Relaxed structures from a DFT study of these cases:
- an O vacancy with added 2 H near the interface of orthorhombic Hf0.5Zr0.5O2(100) on amorphous SiO2
- an O vacancy near the interface of orthorhombic Hf0.5Zr0.5O2(100) on amorphous SiO2

They can include metastable forms and reference structures, such as a clean host or a free molecule. Learned potentials proposed many of the starting structures, and made any amorphous part.

A periodic cell (H2Hf25O173Si37Zr25, charge +2), relaxed in r2SCAN:
262
Lattice="11.3069 0 0 0.0483 11.343 0 0 0 25.8547" pbc="T T T"
O 11.192 10.261 0.018
O 6.747 1.044 0.111
O 2.868 5.996 0.11
O 9.313 1.843 0.246
O 4.938 7.651 0.216
O 0.347 6.755 0.28
O 7.263 8.824 0.267
O 4.887 4.097 0.391
O 2.451 10.912 0.362
Zr 2.433 1.822 0.935
Zr 9.119 4.084 0.912
Hf 1.095 4.954 0.917
Hf 3.553 9.281 1.034
Zr 11.296 8.582 1.152
Hf 5.928 2.749 1.322
Zr 4.636 5.83 1.253
Zr 6.836 10.69 1.25
Hf 10.471 0.588 1.414
Hf 8.237 7.368 1.379
O 8.802 10.712 1.737
O 4.266 1.57 1.771
O 10.922 3.666 1.816
O 6.588 6.175 1.843
O 1.859 8.424 1.874
O 7.692 3.3 2.405
O 2.036 3.385 2.45
O 5.337 10.07 2.405
O 0.936 1.068 2.457
O 9.921 7.902 2.537
O 3.213 5.564 2.641
O 8.896 5.584 2.579
O 6.502 1.006 2.728
O 4.165 7.902 2.651
O 11.046 10.209 2.675
O 0.705 6.104 2.931
O 5.294 3.989 3.005
O 7.499 8.627 2.982
O 3.016 10.709 3.032
O 9.79 1.601 3.099
Zr 4.606 0.491 3.6
Zr 0.268 2.83 3.598
Zr 7.053 5.092 3.622
Zr 2.422 7.308 3.594
Zr 9.27 9.673 3.694
Hf 5.654 8.571 3.943
Hf 7.958 1.794 3.998
Hf 3.437 4.054 3.999
Hf 10.307 6.277 3.995
Hf 1.258 10.864 3.966
O 3.496 1.962 4.467
O 10.338 4.218 4.523
O 5.818 6.507 4.472
O 1.252 8.772 4.505
O 8.1 11.08 4.527
O 0.51 1.261 5.036
O 5.07 10.318 5.032
O 7.304 3.534 5.055
O 2.76 5.791 5.122
O 9.583 8.067 5.052
O 8.466 5.81 5.226
O 6.184 1.275 5.337
O 1.682 3.535 5.254
O 3.944 8.066 5.265
O 10.711 10.361 5.27
O 4.692 4.233 5.724
O 0.184 6.494 5.732
O 6.969 8.791 5.685
O 2.467 11.059 5.732
O 9.17 1.995 5.766
Zr 2.31 1.775 6.279
Zr 9.11 4.064 6.28
Zr 4.575 6.327 6.257
Zr 0.081 8.607 6.254
Zr 6.862 10.863 6.272
Hf 10.371 0.606 6.591
Hf 5.868 2.856 6.643
Hf 8.141 7.41 6.576
Hf 3.658 9.66 6.601
Hf 1.369 5.113 6.654
O 6.434 6.225 7.121
O 1.932 8.53 7.148
O 4.14 1.735 7.204
O 10.943 3.97 7.201
O 8.683 10.817 7.194
O 0.812 1.12 7.622
O 7.619 3.428 7.735
O 3.15 5.637 7.715
O 9.894 7.943 7.659
O 5.404 10.225 7.665
O 11.047 10.196 7.834
O 8.797 5.672 7.865
O 4.287 7.969 7.88
O 6.537 1.149 8.006
O 1.981 3.377 7.981
O 7.518 8.545 8.35
O 9.754 1.754 8.441
O 5.245 3.946 8.439
O 0.756 6.249 8.38
O 3.06 10.804 8.394
Zr 0.147 2.864 8.946
Zr 6.934 5.229 8.879
Zr 2.508 7.428 8.87
Zr 9.223 9.724 8.885
Zr 4.739 0.625 8.961
Hf 1.207 10.823 9.144
Hf 10.217 6.408 9.192
Hf 3.446 4.02 9.323
Hf 5.704 8.705 9.284
Hf 7.922 1.922 9.353
O 5.671 6.593 9.715
O 1.225 8.759 9.686
O 10.321 4.358 9.928
O 3.519 1.964 10.004
O 8.323 11.306 10.011
O 0.613 1.197 10.159
O 2.704 5.797 10.298
O 9.636 8.134 10.264
O 5.172 10.454 10.264
O 8.37 6.006 10.408
O 10.714 10.369 10.371
O 7.272 3.705 10.45
O 3.885 8.184 10.589
O 6.191 1.459 10.671
O 1.563 3.518 10.701
O 7.042 8.968 10.951
O 4.624 4.29 11.089
O 11.318 6.499 11.107
O 9.246 2.266 11.196
O 2.29 10.826 11.165
Zr 2.196 1.514 11.535
Zr 8.911 4.345 11.504
Zr 4.481 6.392 11.463
Zr 0.141 8.669 11.457
Hf 9.989 0.41 11.667
Zr 6.734 10.975 11.707
Hf 1.307 5.214 11.782
Hf 8.234 7.598 11.851
H 10.784 3.129 11.977
Hf 5.883 3.044 12.153
O 6.405 6.396 12.189
Hf 3.35 9.474 12.336
O 1.808 8.215 12.366
O 8.473 11.124 12.613
O 0.314 1.473 12.721
O 10.847 3.817 12.691
O 2.92 5.848 12.889
O 9.905 8.178 12.926
O 10.986 10.342 12.938
O 3.488 1.103 13.02
O 8.813 5.822 13.035
O 5.126 10.415 13.104
O 6.086 1.284 13.193
O 7.447 3.844 13.25
O 4.606 7.718 13.239
O 1.879 3.385 13.429
O 7.285 8.328 13.544
O 4.572 3.537 13.636
Si 6.119 7.26 13.608
Si 4.784 0.523 13.832
Si 0.389 2.704 13.769
O 0.762 5.908 13.944
Si 10.319 9.328 14.024
H 0.074 6.559 14.146
Si 7.824 5.174 14.191
O 2.672 9.927 14.185
Si 2.353 6.221 14.407
Si 3.223 3.588 14.47
O 6.511 6.054 14.657
O 0.283 8.713 14.822
O 9.18 9.681 15.103
Si 1.837 9.038 15.224
O 2.933 4.982 15.252
O 2.513 7.544 15.263
O 4.757 0.667 15.456
O 2.926 2.409 15.528
O 8.729 5.001 15.513
O 0.31 0.373 15.921
Si 11.178 1.927 15.952
O 9.59 1.957 16.269
Si 4.151 1.846 16.429
O 9.456 7.421 16.404
O 5.136 3.143 16.587
Si 9.149 9.017 16.602
O 1.706 9.68 16.717
Si 9.409 5.844 16.751
O 0.673 2.851 17.007
O 10.872 5.184 16.991
Si 0.453 10.622 17.153
O 7.564 3.072 17.398
O 7.717 9.2 17.366
O 10.381 9.767 17.364
Si 8.881 2.239 17.719
Si 6.102 3.567 17.826
O 3.677 1.425 17.918
Si 11.234 3.929 17.979
O 8.683 5.594 18.146
O 6.15 5.148 18.205
O 0.616 0.178 18.482
O 8.524 0.871 18.483
O 9.935 3.141 18.561
Si 7.064 8.966 18.867
Si 7.379 5.852 19.047
O 5.617 2.701 19.097
O 0.842 4.376 19.201
O 5.459 9.061 19.181
O 7.368 7.438 19.262
Si 4.275 1.842 19.392
O 1.368 6.926 19.637
O 7.776 10.065 19.812
Si 8.551 0.104 19.916
O 0.719 9.432 19.878
Si 0.341 10.983 19.987
O 4.686 0.492 20.144
Si 1.25 5.458 20.314
O 10.101 11.124 20.343
O 3.339 2.672 20.434
O 7.526 5.135 20.476
Si 1.586 8.263 20.529
O 3.135 8.721 20.504
Si 4.741 8.788 20.634
O 2.693 5.124 20.926
O 7.961 1.072 21.049
O 1.111 0.438 21.105
O 5.138 4.378 21.216
O 5.275 7.43 21.343
Si 3.624 3.934 21.451
O 0.218 5.531 21.569
Si 4.741 0.143 21.73
Si 6.631 4.65 21.734
O 5.158 9.925 21.716
O 0.956 7.996 22.007
O 7.277 3.298 22.303
O 3.333 0.383 22.433
Si 7.292 1.696 22.357
O 5.812 1.07 22.503
Si 1.759 0.641 22.559
Si 0.43 6.638 22.75
O 6.527 5.775 22.893
Si 5.499 7.028 22.9
O 3.421 3.704 23.049
O 1.46 2.125 23.137
O 4.101 6.709 23.633
O 10.389 6.722 23.637
O 8.139 1.366 23.713
O 1.242 10.918 23.655
O 1.616 6.266 23.773
O 6.2 8.229 23.751
Si 2.554 2.853 24.125
Si 2.819 6.953 24.623
O 3.352 1.74 24.972
Si 7.947 1.87 25.218
Si 10.194 6.415 25.232
O 2.648 8.475 25.155
Si 5.889 8.674 25.25
Si 1.146 11.09 25.241
O 1.885 3.571 25.479
O 10.694 4.767 25.498
O 7.455 3.372 25.599
O 5.213 10.099 25.632
O 0.604 1.215 25.776
O 8.648 5.87 25.805
O 9.686 7.961 25.828

A periodic cell (H2Hf25O173Si37Zr25, charge +2), relaxed in r2SCAN:
262
Lattice="11.3069 0 0 0.0483 11.343 0 0 0 25.8547" pbc="T T T"
O 11.191 10.25 0.013
O 6.743 1.032 0.109
O 2.855 5.99 0.096
O 9.309 1.831 0.241
O 4.928 7.649 0.213
O 0.341 6.746 0.263
O 7.256 8.817 0.261
O 4.879 4.086 0.384
O 2.449 10.909 0.358
Zr 2.428 1.814 0.926
Zr 9.114 4.072 0.905
Hf 1.087 4.947 0.914
Hf 3.545 9.278 1.038
Zr 11.29 8.569 1.143
Zr 4.627 5.823 1.239
Hf 5.921 2.739 1.316
Zr 6.833 10.68 1.251
Hf 10.467 0.576 1.41
Hf 8.229 7.358 1.368
O 8.799 10.701 1.732
O 4.261 1.558 1.764
O 10.918 3.654 1.81
O 6.579 6.165 1.835
O 1.852 8.414 1.868
O 7.687 3.287 2.398
O 2.031 3.372 2.442
O 5.33 10.059 2.403
O 0.933 1.054 2.453
O 9.914 7.89 2.525
O 3.206 5.553 2.625
O 8.889 5.572 2.57
O 4.158 7.892 2.65
O 6.496 0.993 2.725
O 11.039 10.197 2.676
O 0.698 6.094 2.917
O 5.291 3.976 2.999
O 7.493 8.62 2.974
O 3.011 10.694 3.029
O 9.785 1.589 3.094
Zr 4.6 0.479 3.597
Zr 0.264 2.815 3.593
Zr 7.05 5.078 3.613
Zr 2.416 7.297 3.59
Zr 9.265 9.658 3.692
Hf 5.648 8.563 3.939
Hf 7.954 1.781 3.995
Hf 3.432 4.043 3.987
Hf 10.3 6.265 3.985
Hf 1.252 10.85 3.967
O 3.493 1.95 4.461
O 10.333 4.204 4.513
O 5.821 6.497 4.465
O 1.247 8.759 4.5
O 8.1 11.068 4.527
O 0.504 1.248 5.036
O 7.303 3.521 5.048
O 9.578 8.052 5.037
O 5.067 10.309 5.031
O 2.76 5.778 5.107
O 1.678 3.522 5.239
O 8.465 5.796 5.218
O 6.183 1.264 5.334
O 3.945 8.055 5.262
O 10.713 10.343 5.288
O 4.689 4.219 5.716
O 0.185 6.483 5.715
O 6.964 8.783 5.678
O 2.467 11.047 5.729
O 9.169 1.979 5.763
Zr 4.588 6.311 6.247
Zr 2.307 1.764 6.272
Zr 9.108 4.048 6.269
Zr 0.077 8.587 6.257
Zr 6.86 10.854 6.272
Hf 10.363 0.591 6.604
Hf 5.863 2.846 6.641
Hf 1.37 5.101 6.636
Hf 8.129 7.396 6.565
Hf 3.652 9.648 6.598
O 6.432 6.21 7.122
O 1.93 8.518 7.139
O 4.137 1.719 7.2
O 10.944 3.965 7.186
O 8.678 10.801 7.199
O 0.817 1.097 7.623
O 9.885 7.922 7.634
O 7.617 3.418 7.729
O 3.155 5.622 7.698
O 5.399 10.214 7.67
O 8.783 5.653 7.856
O 4.29 7.956 7.873
O 11.027 10.187 7.884
O 6.531 1.135 8
O 1.986 3.365 7.959
O 7.514 8.538 8.336
O 9.756 1.754 8.435
O 5.25 3.933 8.439
O 0.761 6.245 8.358
O 3.054 10.789 8.402
Zr 0.16 2.851 8.933
Zr 6.939 5.213 8.909
Zr 2.526 7.391 8.852
Zr 9.204 9.708 8.907
Zr 4.737 0.616 8.961
Hf 10.208 6.372 9.151
Hf 1.208 10.816 9.162
Hf 7.912 1.948 9.34
Hf 3.443 4.015 9.318
Hf 5.701 8.702 9.277
O 5.679 6.601 9.71
O 1.251 8.742 9.67
O 10.352 4.34 9.891
O 3.519 1.953 9.996
O 8.356 11.315 10.008
O 0.588 1.186 10.16
O 9.647 8.091 10.215
O 2.705 5.781 10.284
O 5.173 10.449 10.285
O 8.413 5.969 10.428
O 7.306 3.715 10.453
O 10.735 10.318 10.483
O 3.881 8.188 10.591
O 6.204 1.456 10.659
O 1.595 3.503 10.667
O 7.084 8.99 10.907
O 4.649 4.293 11.069
O 11.325 6.471 11.095
O 9.169 2.249 11.161
O 2.285 10.843 11.174
Zr 0.185 8.549 11.391
Zr 2.191 1.551 11.535
Zr 9.062 4.305 11.544
Zr 4.461 6.383 11.457
Hf 9.974 0.486 11.616
Zr 6.76 10.982 11.703
Hf 1.252 5.128 11.828
Hf 8.232 7.588 11.81
Hf 5.937 3.074 12.13
O 6.396 6.418 12.168
Hf 3.37 9.502 12.317
O 1.813 8.252 12.386
O 8.522 11.112 12.603
O 0.291 1.497 12.687
O 10.846 3.979 12.737
O 9.884 8.387 12.832
O 2.887 5.861 12.86
O 3.49 1.104 13.008
O 8.833 5.902 13.049
O 5.129 10.43 13.113
O 6.11 1.298 13.17
O 4.593 7.726 13.239
O 11.013 10.527 13.214
O 7.492 3.881 13.251
O 1.875 3.382 13.378
O 7.278 8.361 13.495
Si 0.279 2.821 13.641
O 4.577 3.537 13.594
Si 6.119 7.285 13.585
H 0.448 10.972 13.658
Si 4.8 0.555 13.816
O 0.801 5.958 13.961
Si 10.27 9.306 14.102
Si 7.847 5.221 14.183
O 2.578 9.972 14.157
Si 3.219 3.592 14.422
Si 2.383 6.244 14.399
H 0.031 6.35 14.383
O 6.524 6.093 14.643
O 0.255 8.685 14.84
O 9.115 9.65 15.143
O 2.974 4.994 15.216
Si 1.824 9.037 15.224
O 2.543 7.571 15.263
O 4.775 0.7 15.439
O 2.936 2.43 15.501
O 8.728 5.047 15.527
O 0.297 0.405 15.864
Si 11.153 1.978 15.852
O 9.574 1.958 16.237
Si 4.157 1.878 16.411
O 9.463 7.441 16.469
O 5.144 3.171 16.585
Si 9.127 9.027 16.661
O 1.68 9.71 16.699
Si 9.401 5.855 16.785
O 0.66 2.874 16.93
O 10.871 5.205 16.995
Si 0.439 10.676 17.127
O 7.571 3.089 17.4
O 7.697 9.209 17.409
O 10.367 9.821 17.357
Si 8.884 2.238 17.696
Si 6.109 3.58 17.829
O 3.68 1.445 17.897
Si 11.245 3.923 17.948
O 6.155 5.159 18.224
O 8.686 5.595 18.182
O 0.61 0.218 18.461
O 8.514 0.873 18.466
O 9.952 3.128 18.533
Si 7.043 8.97 18.907
O 5.621 2.702 19.092
Si 7.378 5.857 19.077
O 0.857 4.359 19.174
O 5.436 9.048 19.195
O 7.371 7.445 19.298
Si 4.275 1.847 19.377
O 1.339 6.919 19.613
O 0.725 9.445 19.831
O 7.742 10.09 19.838
Si 8.542 0.119 19.907
Si 0.336 10.993 19.961
O 4.676 0.492 20.126
Si 1.244 5.449 20.29
O 10.093 11.114 20.311
O 3.337 2.677 20.417
O 7.524 5.136 20.503
Si 1.553 8.258 20.504
O 3.109 8.694 20.509
Si 4.711 8.774 20.644
O 2.692 5.13 20.902
O 7.98 1.103 21.04
O 1.096 0.434 21.095
O 5.133 4.376 21.221
O 5.263 7.422 21.349
Si 3.615 3.937 21.439
O 0.215 5.515 21.55
Si 4.727 0.144 21.713
O 5.12 9.921 21.715
Si 6.621 4.647 21.752
O 0.895 7.998 21.971
O 7.263 3.296 22.327
O 3.323 0.406 22.415
Si 7.291 1.694 22.354
Si 1.746 0.642 22.549
O 5.816 1.055 22.48
Si 0.408 6.632 22.727
O 6.513 5.772 22.91
Si 5.487 7.026 22.906
O 3.395 3.706 23.035
O 1.438 2.122 23.131
O 4.089 6.709 23.635
O 10.37 6.699 23.621
O 1.243 10.913 23.648
O 8.132 1.35 23.71
O 1.604 6.286 23.746
O 6.188 8.233 23.748
Si 2.537 2.85 24.115
Si 2.801 6.957 24.616
O 3.341 1.738 24.958
Si 7.943 1.857 25.215
Si 10.184 6.403 25.221
O 2.635 8.476 25.154
Si 5.879 8.674 25.248
Si 1.144 11.082 25.235
O 1.875 3.566 25.472
O 10.686 4.757 25.493
O 7.449 3.36 25.593
O 5.206 10.097 25.634
O 0.599 1.206 25.77
O 8.64 5.858 25.797
O 9.678 7.949 25.816

A periodic cell (H2Hf25O173Si37Zr25, charge +2), relaxed in r2SCAN:
262
Lattice="11.3069 0 0 0.0483 11.343 0 0 0 25.8547" pbc="T T T"
O 11.197 10.257 0.022
O 6.748 1.044 0.121
O 2.872 5.999 0.094
O 9.317 1.847 0.249
O 4.945 7.652 0.216
O 0.36 6.766 0.265
O 7.27 8.832 0.264
O 4.89 4.102 0.384
O 2.455 10.917 0.363
Zr 2.426 1.825 0.943
Zr 9.121 4.09 0.919
Hf 1.102 4.97 0.936
Hf 3.557 9.29 1.042
Zr 11.295 8.58 1.162
Hf 5.922 2.755 1.327
Zr 4.635 5.832 1.256
Zr 6.837 10.69 1.265
Hf 10.469 0.59 1.424
Hf 8.233 7.371 1.379
O 8.802 10.721 1.74
O 4.261 1.576 1.771
O 10.925 3.672 1.818
O 6.587 6.18 1.842
O 1.864 8.428 1.864
O 7.687 3.302 2.406
O 5.323 10.071 2.402
O 0.935 1.068 2.461
O 2.032 3.382 2.452
O 9.912 7.907 2.536
O 3.188 5.563 2.619
O 8.894 5.586 2.575
O 6.494 1.006 2.736
O 4.164 7.897 2.651
O 11.041 10.212 2.685
O 0.695 6.117 2.916
O 5.286 4.006 2.996
O 7.491 8.646 2.971
O 3.01 10.712 3.036
O 9.787 1.606 3.101
Zr 4.598 0.495 3.609
Zr 0.262 2.831 3.607
Zr 7.054 5.095 3.625
Zr 2.421 7.314 3.598
Zr 9.268 9.676 3.706
Hf 5.65 8.578 3.946
Hf 7.953 1.796 4.009
Hf 3.431 4.06 3.996
Hf 10.302 6.283 3.997
Hf 1.253 10.867 3.979
O 3.497 1.97 4.467
O 10.336 4.223 4.52
O 5.822 6.514 4.467
O 1.246 8.775 4.498
O 8.1 11.085 4.534
O 0.506 1.265 5.047
O 9.577 8.069 5.044
O 5.068 10.325 5.034
O 7.301 3.538 5.055
O 2.762 5.795 5.107
O 1.68 3.539 5.247
O 8.466 5.812 5.219
O 6.187 1.281 5.348
O 3.943 8.072 5.262
O 10.715 10.363 5.295
O 4.689 4.236 5.719
O 0.189 6.502 5.716
O 6.965 8.8 5.679
O 2.468 11.066 5.735
O 9.171 1.997 5.769
Zr 2.307 1.783 6.287
Zr 9.108 4.064 6.283
Zr 4.584 6.33 6.258
Zr 0.08 8.606 6.266
Zr 6.86 10.87 6.284
Hf 10.367 0.613 6.62
Hf 1.369 5.119 6.647
Hf 8.127 7.411 6.572
Hf 3.652 9.664 6.605
Hf 5.856 2.864 6.657
O 6.43 6.223 7.119
O 1.933 8.537 7.136
O 4.137 1.729 7.204
O 10.946 3.979 7.192
O 8.679 10.826 7.206
O 0.823 1.118 7.639
O 9.885 7.941 7.635
O 7.614 3.429 7.735
O 3.152 5.642 7.702
O 5.397 10.231 7.675
O 8.778 5.67 7.851
O 4.291 7.972 7.872
O 11.032 10.205 7.882
O 6.527 1.149 8.017
O 1.988 3.387 7.974
O 7.513 8.559 8.334
O 9.759 1.766 8.446
O 5.237 3.949 8.449
O 0.76 6.263 8.354
O 3.056 10.802 8.41
Zr 6.93 5.228 8.915
Zr 2.527 7.409 8.863
Zr 9.21 9.721 8.905
Zr 4.734 0.631 8.972
Zr 0.168 2.878 8.958
Hf 10.208 6.387 9.151
Hf 1.211 10.83 9.176
Hf 7.915 1.962 9.348
Hf 5.7 8.719 9.283
Hf 3.426 4.047 9.353
O 5.689 6.624 9.708
O 1.243 8.759 9.665
O 10.324 4.35 9.877
O 3.519 1.97 10.008
O 8.356 11.324 10.029
O 0.58 1.204 10.179
O 9.632 8.108 10.211
O 2.718 5.819 10.294
O 5.18 10.471 10.295
O 8.404 5.981 10.416
O 7.3 3.725 10.46
O 10.73 10.324 10.469
O 3.889 8.22 10.579
O 6.206 1.466 10.684
O 1.587 3.533 10.701
O 7.084 9.009 10.916
O 4.656 4.303 11.087
O 11.31 6.495 11.058
O 9.168 2.255 11.157
O 2.276 10.861 11.177
Zr 0.179 8.554 11.396
Zr 2.189 1.589 11.534
Zr 9.058 4.315 11.532
Zr 4.452 6.412 11.471
Hf 9.978 0.492 11.601
Zr 6.775 10.99 11.713
Hf 8.228 7.59 11.801
Hf 1.241 5.226 11.929
Hf 5.926 3.081 12.135
O 6.392 6.434 12.176
O 1.832 8.237 12.345
Hf 3.373 9.512 12.312
O 8.538 11.163 12.643
O 0.266 1.469 12.72
O 10.806 3.948 12.737
O 9.866 8.374 12.826
O 3.001 5.836 12.884
O 3.49 1.095 13.006
O 8.809 5.901 13.024
O 5.138 10.441 13.116
O 6.126 1.304 13.2
O 4.613 7.794 13.216
O 11.052 10.461 13.16
O 7.478 3.875 13.271
O 1.885 3.323 13.361
O 7.292 8.381 13.5
Si 0.291 2.83 13.596
O 4.573 3.495 13.633
Si 6.12 7.318 13.582
H 0.555 10.83 13.555
Si 4.802 0.562 13.81
O 0.794 5.897 13.836
Si 10.282 9.276 14.09
Si 7.834 5.237 14.164
O 2.546 9.957 14.152
Si 3.2 3.582 14.429
Si 2.275 6.184 14.374
O 6.528 6.123 14.646
O 0.241 8.704 14.88
O 9.136 9.686 15.139
O 2.903 4.953 15.235
O 2.522 7.524 15.235
Si 1.823 8.988 15.216
O 4.764 0.693 15.443
O 2.889 2.402 15.512
O 8.715 5.022 15.511
H 8.96 1.525 15.616
Si 11.311 1.976 15.814
O 0.277 0.391 15.89
O 9.558 1.942 16.259
Si 4.124 1.857 16.406
O 9.425 7.446 16.468
O 5.114 3.154 16.573
Si 9.127 9.033 16.646
Si 9.402 5.856 16.736
O 1.7 9.689 16.699
O 0.625 2.855 16.989
O 10.868 5.202 16.992
Si 0.458 10.63 17.143
O 7.538 3.037 17.382
O 7.7 9.255 17.398
O 10.365 9.813 17.37
Si 8.83 2.254 17.835
Si 6.066 3.574 17.812
O 3.663 1.439 17.905
Si 11.241 3.964 17.967
O 8.682 5.556 18.136
O 6.151 5.146 18.19
O 0.618 0.206 18.461
O 8.524 0.852 18.512
O 9.949 3.133 18.54
Si 7.051 8.966 18.889
Si 7.383 5.845 19.035
O 5.612 2.696 19.083
O 0.841 4.37 19.2
O 7.378 7.432 19.233
O 5.452 9.058 19.2
Si 4.264 1.84 19.383
O 1.367 6.922 19.626
O 0.763 9.446 19.826
O 7.774 10.046 19.855
Si 8.563 0.069 19.961
Si 0.368 10.988 19.97
O 4.679 0.49 20.131
Si 1.257 5.46 20.315
O 10.123 11.096 20.329
O 3.338 2.675 20.426
O 7.522 5.129 20.463
Si 1.581 8.261 20.518
O 3.135 8.697 20.53
Si 4.738 8.781 20.656
O 2.705 5.123 20.909
O 1.117 0.444 21.099
O 7.994 1.069 21.068
O 5.144 4.365 21.218
O 5.299 7.431 21.35
Si 3.626 3.932 21.454
O 0.224 5.531 21.565
Si 4.735 0.15 21.724
Si 6.636 4.648 21.734
O 5.152 9.932 21.721
O 0.903 8.013 21.974
O 7.298 3.298 22.288
O 3.331 0.398 22.424
Si 7.299 1.698 22.37
O 5.815 1.08 22.478
Si 1.756 0.651 22.564
Si 0.421 6.65 22.745
O 6.541 5.772 22.89
Si 5.513 7.027 22.911
O 3.411 3.707 23.047
O 1.452 2.137 23.131
O 4.113 6.705 23.628
O 10.384 6.717 23.633
O 8.133 1.364 23.725
O 1.629 6.301 23.742
O 1.242 10.926 23.656
O 6.211 8.231 23.755
Si 2.544 2.86 24.134
Si 2.828 6.966 24.618
O 3.342 1.74 24.967
O 2.668 8.488 25.142
Si 7.948 1.872 25.234
Si 10.197 6.418 25.236
Si 1.147 11.091 25.248
Si 5.893 8.68 25.255
O 1.882 3.579 25.484
O 10.698 4.776 25.508
O 7.456 3.375 25.599
O 5.218 10.104 25.631
O 0.602 1.216 25.776
O 8.648 5.872 25.802
O 9.689 7.961 25.829
